Computed values

| compound | case | theory | remark | result |
|---|---|---|---|---|
| slab model of the tetragonal HfO₂ (110) surface (P42/nmc, free-standing, 6 cation layers) | top and bottom surfaces each with 2 HF added per 26 Å², Miller indices of the 3.6 × 3.6 × 5.2 Å cell | HSE06 on r2SCAN+rVV10 geometries | not checked against measurements; it may have no barrier to the lower form; only metastable | surface energy per unit area (mean of both faces, relative to the crystal and free HF at 0 K) -0.96 J/m^2; ΔE vs. bulk m-phase (P21/c) and free HF at 0 K -104.8 meV per cation |
| slab model of the tetragonal ZrO₂ (001) surface (P42/nmc, free-standing, 6 cation layers) | reference cell for hkl: 3.6 × 3.6 × 5.2 Å, O → NH substitutions per face: 2 per 26 Å² | r2SCAN+rVV10 | not checked against measurements | surface energy per unit area (mean of both faces, relative to the crystal and free NH3 and H2O at 0 K) 3.07 J/m^2; excess energy over the bulk monoclinic (P21/c) polymorph and free NH₃ and H₂O molecules at 0 K 886.5 meV per cation; energy of the parent bulk crystal relative to the bulk monoclinic (P21/c) phase 60.9 meV per cation; ΔE per O → NH substitution vs. the bare slab (NH₃ in, H₂O out, negative if favorable) 1.147 eV |
| vacuum-separated Hf₀.₅Zr₀.₅O₂ (110) slab containing 8 cation planes and constructed from the non-centrosymmetric orthorhombic structure (space group Pca2_1) | [001] polar axis, layer-by-layer Hf/Zr ordering, biaxial strain ε = +1.5%, adsorbate-free | r2SCAN on r2SCAN+rVV10 geometries | not checked against measurements | surface energy per unit area (mean of both faces, relative to the equally strained crystal) 1.65 J/m^2; total energy referenced to the zero-strain bulk monoclinic phase (space group P21/c) 555.4 meV per cation; bulk energy difference ΔE (equally strained parent crystal minus unstrained monoclinic P21/c) 68.7 meV per cation; unsigned vacuum potential jump ΔV_vac between opposite faces 0.00 eV |